{"formula": "monoclinic PbCd5S3Te3", "sg": "Cm, monoclinic", "case": "neutral S_Te center (next to 4 Cd), 36-site supercell, all Δμ = 0 relative to the elemental phases", "xc": "r²SCAN+rVV10", "formation energy [eV]": -0.39}
{"formula": "Ca3Mg3In2", "sg": "P-62m", "case": "neutral Mg-on-In antisite, 24-atom cell, from the pure elements", "xc": "r²SCAN", "formation energy [eV]": 1.12}
{"formula": "monoclinic ordered Ba0.75Ca0.25", "sg": "C2/m, monoclinic", "case": "neutral V_Ba center (site 1 of 3), Ba-rich case, periodic cell with 32 atoms", "xc": "HSE06", "remark": "doubtful: it includes the strain energy of another functional's geometry", "formation energy [eV]": 0.69}
{"formula": "SrAgCrSe3", "sg": "P21/m", "case": "neutral Cr vacancy, 24-atom cell, from the pure elements", "xc": "r²SCAN+rVV10", "formation energy [eV]": 3.22}
{"formula": "tetragonal Ta4FeP", "sg": "P4/mcc, tetragonal", "case": "neutral P_Fe center, 24-site supercell, all Δμ = 0 relative to the elemental phases", "xc": "r²SCAN", "formation energy [eV]": -2.81}
{"formula": "TiGa", "sg": "P-1", "case": "neutral H interstitial, 32-atom cell, Ti-rich", "xc": "r²SCAN+SOC", "remark": "doubtful: it includes the strain energy of another functional's geometry", "formation energy [eV]": -0.49}
{"formula": "CaAu6Ge2", "sg": "P4/mmm", "case": "neutral Au vacancy (12-fold site), 36-atom cell, from the pure elements", "xc": "SevenNet-l3i5 (machine-learned potential)", "formation energy [eV]": 0.30}
{"formula": "orthorhombic ordered Mg0.5Zn0.5Te", "sg": "Pnma, orthorhombic", "case": "neutral V_Te center (next to 1 Mg and 3 Zn), 32-site supercell, all Δμ = 0 relative to the elemental phases", "xc": "PET-OMat-S+D3(BJ) (machine-learned potential)", "formation energy [eV]": 2.68}
{"formula": "rhombohedral K3WO3F3", "sg": "R3, rhombohedral", "case": "neutral V_O center, 30-site supercell, all Δμ = 0 relative to the elemental phases", "xc": "vdW-DF-C09", "remark": "doubtful: it includes the strain energy of another functional's geometry", "formation energy [eV]": 5.61}
{"formula": "monoclinic In3Ga3AsSb5", "sg": "Cm, monoclinic", "case": "neutral As_Ga center (next to 1 As and 3 Sb), 36-site supercell, all Δμ = 0 relative to the elemental phases", "xc": "PBEsol", "formation energy [eV]": 1.37}
{"formula": "cubic V2W", "sg": "Fd-3m, cubic", "case": "neutral vanadium antisite on the tungsten site, W-rich case, periodic cell with 24 atoms", "xc": "LDA", "remark": "doubtful: it includes the strain energy of another functional's geometry", "formation energy [eV]": 0.42}
{"formula": "SnGe3", "sg": "C2/m", "case": "neutral Sn vacancy (next to 4 Ge), 32-atom cell, Sn-rich", "xc": "PBEsol", "remark": "doubtful: it relaxed to a cell whose proportions differ from the given one's by over 8%", "formation energy [eV]": 2.30}
{"formula": "tetragonal Ta3Mo2Cr3N4", "sg": "P4mm, tetragonal", "case": "neutral Mo_Cr center (14-fold site), 48-site supercell, all Δμ = 0 relative to the elemental phases", "xc": "r²SCAN+rVV10", "formation energy [eV]": 0.10}
{"formula": "tetragonal YbNi2Si2", "sg": "I4/mmm, tetragonal", "case": "neutral V_Yb center, 25-site supercell, all Δμ = 0 relative to the elemental phases", "xc": "PET-OMat-S (machine-learned potential)", "formation energy [eV]": 4.19}
{"formula": "monoclinic Ga2Te2BrI", "sg": "Cm, monoclinic", "case": "neutral V_Br center, 36-site supercell, all Δμ = 0 relative to the elemental phases", "xc": "r²SCAN+D3(BJ)", "formation energy [eV]": 2.67}
{"formula": "Mg3ScZr2", "sg": "C2/m", "case": "neutral Mg vacancy (next to 8 Mg, 2 Sc and 2 Zr), 36-atom cell, from the pure elements", "xc": "PET-MAD-S 1.6 (machine-learned potential)", "formation energy [eV]": 1.32}
{"formula": "Nb4AlGeC2", "sg": "P-6m2", "case": "neutral Nb vacancy (site 2 of 2), 32-atom cell, from the pure elements", "xc": "PET-MAD-S 1.6 (machine-learned potential)", "formation energy [eV]": 3.78}
{"formula": "rhombohedral ordered MoS1.5Se0.5", "sg": "R3m, rhombohedral", "case": "neutral V_Mo center (site 1 of 4), 36-site supercell, all Δμ = 0 relative to the elemental phases", "xc": "optB86b-vdW", "remark": "doubtful: it includes the strain energy of another functional's geometry", "formation energy [eV]": 6.21}
{"formula": "triclinic InSnSe3", "sg": "P-1, triclinic", "case": "neutral Se_In center, 30-site supercell, all Δμ = 0 relative to the elemental phases", "xc": "r²SCAN", "formation energy [eV]": 2.30}
{"formula": "Ba2CuTeO6", "sg": "I4/mmm", "case": "neutral O interstitial, 30-atom cell, from the pure elements", "xc": "r²SCAN", "remark": "doubtful: it includes the strain energy of another functional's geometry", "formation energy [eV]": 1.92}
{"formula": "In3AlAsSb3", "sg": "C2", "case": "neutral Al interstitial, 48-atom cell, from the pure elements", "xc": "HSE06", "remark": "doubtful: it includes the strain energy of another functional's geometry", "formation energy [eV]": 2.20}
{"formula": "RhCuAl2", "sg": "Fm-3m", "case": "neutral Cu-on-Al antisite, 32-atom cell, from the pure elements", "xc": "r²SCAN+SOC", "remark": "doubtful", "formation energy [eV]": 0.91}
{"formula": "Pd9Cu2Zn", "sg": "P4/mmm", "case": "neutral H interstitial, 48-atom cell, from the pure elements", "xc": "r²SCAN+rVV10", "formation energy [eV]": -0.03}
{"formula": "cubic Cr2GaSe4", "sg": "Fd-3m, cubic", "case": "neutral Ar_i center, 28-site supercell, all Δμ = 0 relative to the elemental phases", "xc": "HSE06", "remark": "doubtful: it includes the strain energy of another functional's geometry", "formation energy [eV]": 3.22}